the Σ83 (735)[11-2] symmetric tilt grain boundary in rock-salt ZrN was studied in PBEsol (remark: not checked against measurements), where its interfacial work of separation equals 3.05 J/m². Within RPBE, the twin boundary on (42-61) in WC-type TaN (remark: not checked against measurements) is found to have an interfacial work of separation of 2.93 J/m². the fcc Rh(001)/F/fcc Rh(001) junction with 6.9 F atoms per nm² (written bottom/top, parallel close-packed rows) was studied in RPBE (remark: the same calculation in r2SCAN missed its lab check; an idealized interface), where its separation energy per unit area at the weakest plane equals 1.67 J/m².